Calculated properties

crystal & case & theory & remark & mean cation–anion bond length in cation layer 1 (numbered from the surface, average of the two faces) [Å] & mean cation–anion bond length in cation layer 2 (numbered from the surface, average of the two faces) [Å] & mean cation–anion bond length in cation layer 3 (numbered from the surface, average of the two faces) [Å] \\
\hline
free-standing α-Al2O3 in the corundum structure (R-3c, (11-20) slab, thickness = 6 cation layers) & 1 O removed from each face of the 36 Å² slab cell with 2 Cl added for each one, indexed using cell edges of 4.8, 4.8 and 13.0 Å & r2SCAN+rVV10 & not checked against measurements & 1.915 & 1.889 & 1.900 \\